Q: What does r²SCAN + SOC give for conduction electrons in CuLaBaTeS2 (Cmcm)?
A: The thermoelectric power at 900 K and a carrier density of 1e+18 cm⁻³ is -603 μV K⁻¹, the thermoelectric power at 900 K and a carrier density of 1e+19 cm⁻³ is -414 μV K⁻¹, the thermoelectric power at 900 K and a carrier density of 1e+20 cm⁻³ is -221 μV K⁻¹ and the thermoelectric power at 900 K and a carrier density of 1e+21 cm⁻³ is -68 μV K⁻¹.

Q: What does HSE06 + SOC give for conduction electrons in indium(III) nitrate (Cc) (remark: The electrons are so heavy that they may hop rather than move in bands, which the calculation assumes)?
A: The thermoelectric power at 900 K and a carrier density of 1e+18 cm⁻³ is -817 μV K⁻¹, the thermoelectric power at 900 K and a carrier density of 1e+19 cm⁻³ is -618 μV K⁻¹, the thermoelectric power at 900 K and a carrier density of 1e+20 cm⁻³ is -420 μV K⁻¹ and the thermoelectric power at 900 K and a carrier density of 1e+21 cm⁻³ is -218 μV K⁻¹.

Task: estimate the HSE06 hybrid DFT result for holes in Zn4V2O9 (P21).
Answer: thermoelectric power at 900 K and a carrier density of 1e+18 cm⁻³ 760 μV K⁻¹, thermoelectric power at 900 K and a carrier density of 1e+19 cm⁻³ 562 μV K⁻¹, thermoelectric power at 900 K and a carrier density of 1e+20 cm⁻³ 363 μV K⁻¹ and thermoelectric power at 900 K and a carrier density of 1e+21 cm⁻³ 160 μV K⁻¹

Task: estimate the HSE06 hybrid DFT result for conduction electrons in Al3Ho (Pm-3m).
Answer: thermoelectric power at 900 K and a carrier density of 1e+18 cm⁻³ -1 μV K⁻¹, thermoelectric power at 900 K and a carrier density of 1e+19 cm⁻³ -1 μV K⁻¹, thermoelectric power at 900 K and a carrier density of 1e+20 cm⁻³ -1 μV K⁻¹ and thermoelectric power at 900 K and a carrier density of 1e+21 cm⁻³ 0 μV K⁻¹

Task: estimate the r²SCAN + SOC result for hole transport in AlZnAsSe (R3m).
Answer: thermoelectric power at 900 K and a carrier density of 1e+18 cm⁻³ 665 μV K⁻¹, thermoelectric power at 900 K and a carrier density of 1e+19 cm⁻³ 468 μV K⁻¹, thermoelectric power at 900 K and a carrier density of 1e+20 cm⁻³ 280 μV K⁻¹ and thermoelectric power at 900 K and a carrier density of 1e+21 cm⁻³ 131 μV K⁻¹

Task: estimate the HSE06 + SOC result for conduction electrons in SnHgTl2Se4 (I-42m).
Answer: thermoelectric power at 900 K and a carrier density of 1e+18 cm⁻³ -584 μV K⁻¹, thermoelectric power at 900 K and a carrier density of 1e+19 cm⁻³ -428 μV K⁻¹, thermoelectric power at 900 K and a carrier density of 1e+20 cm⁻³ -244 μV K⁻¹ and thermoelectric power at 900 K and a carrier density of 1e+21 cm⁻³ -82 μV K⁻¹

Q: What does HSE06 + SOC give for conduction electrons in InLiSiO4 olivine?
A: The thermoelectric power at 900 K and a carrier density of 1e+18 cm⁻³ is -524 μV K⁻¹, the thermoelectric power at 900 K and a carrier density of 1e+19 cm⁻³ is -328 μV K⁻¹ and the thermoelectric power at 900 K and a carrier density of 1e+20 cm⁻³ is -148 μV K⁻¹.

Task: estimate the r²SCAN + SOC result for holes in Ba2ZrGeO6 (Fm-3m).
Answer: thermoelectric power at 900 K and a carrier density of 1e+18 cm⁻³ 850 μV K⁻¹, thermoelectric power at 900 K and a carrier density of 1e+19 cm⁻³ 652 μV K⁻¹, thermoelectric power at 900 K and a carrier density of 1e+20 cm⁻³ 454 μV K⁻¹ and thermoelectric power at 900 K and a carrier density of 1e+21 cm⁻³ 256 μV K⁻¹

Q: What does HSE06 + SOC give for conduction electrons in strontium metatantalate (C2/m)?
A: The thermoelectric power at 900 K and a carrier density of 1e+18 cm⁻³ is -746 μV K⁻¹, the thermoelectric power at 900 K and a carrier density of 1e+19 cm⁻³ is -548 μV K⁻¹, the thermoelectric power at 900 K and a carrier density of 1e+20 cm⁻³ is -352 μV K⁻¹ and the thermoelectric power at 900 K and a carrier density of 1e+21 cm⁻³ is -172 μV K⁻¹.

Q: What does HSE06 + SOC give for hole transport in Mg2AsN3 (Cmc2_1)?
A: The thermoelectric power at 900 K and a carrier density of 1e+18 cm⁻³ is 798 μV K⁻¹, the thermoelectric power at 900 K and a carrier density of 1e+19 cm⁻³ is 600 μV K⁻¹, the thermoelectric power at 900 K and a carrier density of 1e+20 cm⁻³ is 402 μV K⁻¹ and the thermoelectric power at 900 K and a carrier density of 1e+21 cm⁻³ is 212 μV K⁻¹.

Task: estimate the HSE06 + SOC result for conduction electrons in hexagonal lanthanum oxysulphide.
Answer: thermoelectric power at 900 K and a carrier density of 1e+18 cm⁻³ -727 μV K⁻¹, thermoelectric power at 900 K and a carrier density of 1e+19 cm⁻³ -529 μV K⁻¹, thermoelectric power at 900 K and a carrier density of 1e+20 cm⁻³ -335 μV K⁻¹ and thermoelectric power at 900 K and a carrier density of 1e+21 cm⁻³ -164 μV K⁻¹

Task: estimate the r²SCAN + SOC result for holes in DyPdSb (P63mc) (remark: The undoped crystal's own electrons and holes change the coefficient by 10 μV/K or more up to 10²⁰ per cm³ at 300 K, up to 10²⁰ at 600 K and up to 10²⁰ at 900 K, and the second set's often at heavier doping and lower temperature too. Those values, of which some even have their sign reversed, hang on the overlap, and on giving electrons and holes the same relaxation time. In the DFT code and without spin-orbit coupling, HSE06 gives these bands no gap).
Answer: thermoelectric power at 900 K and a carrier density of 1e+18 cm⁻³ -4 μV K⁻¹, thermoelectric power at 900 K and a carrier density of 1e+19 cm⁻³ -3 μV K⁻¹, thermoelectric power at 900 K and a carrier density of 1e+20 cm⁻³ 12 μV K⁻¹ and thermoelectric power at 900 K and a carrier density of 1e+21 cm⁻³ 50 μV K⁻¹

Task: estimate the HSE06 + SOC result for hole transport in Sr2P2S6 (P2_1/c).
Answer: thermoelectric power at 900 K and a carrier density of 1e+18 cm⁻³ 770 μV K⁻¹, thermoelectric power at 900 K and a carrier density of 1e+19 cm⁻³ 572 μV K⁻¹, thermoelectric power at 900 K and a carrier density of 1e+20 cm⁻³ 373 μV K⁻¹ and thermoelectric power at 900 K and a carrier density of 1e+21 cm⁻³ 176 μV K⁻¹

Q: What does r²SCAN + SOC give for conduction electrons in Zn3HgS4 (P-43m)?
A: The thermoelectric power at 900 K and a carrier density of 1e+18 cm⁻³ is -412 μV K⁻¹, the thermoelectric power at 900 K and a carrier density of 1e+19 cm⁻³ is -222 μV K⁻¹ and the thermoelectric power at 900 K and a carrier density of 1e+20 cm⁻³ is -81 μV K⁻¹.

Q: What does r²SCAN + SOC give for hole transport in nadorite (PbSbO2Cl)?
A: The thermoelectric power at 900 K and a carrier density of 1e+18 cm⁻³ is 738 μV K⁻¹, the thermoelectric power at 900 K and a carrier density of 1e+19 cm⁻³ is 540 μV K⁻¹, the thermoelectric power at 900 K and a carrier density of 1e+20 cm⁻³ is 343 μV K⁻¹ and the thermoelectric power at 900 K and a carrier density of 1e+21 cm⁻³ is 160 μV K⁻¹.

Task: estimate the HSE06 + SOC result for conduction electrons in AlGaSb2 (I-42d).
Answer: thermoelectric power at 900 K and a carrier density of 1e+18 cm⁻³ -661 μV K⁻¹, thermoelectric power at 900 K and a carrier density of 1e+19 cm⁻³ -465 μV K⁻¹, thermoelectric power at 900 K and a carrier density of 1e+20 cm⁻³ -276 μV K⁻¹ and thermoelectric power at 900 K and a carrier density of 1e+21 cm⁻³ -121 μV K⁻¹